First-principles data

## NiPdIn2 (space group Pmm2)
HSE12s results
remark: doubtful: it includes the strain energy of another functional's geometry
ΔE relative to the Pmmm configuration: 1.362 meV per atom

## MgSnS2 (space group Pmm2)
MACE-MPA-0 (machine-learned potential) results
ΔE relative to the Pmmm configuration: 15.47 meV per atom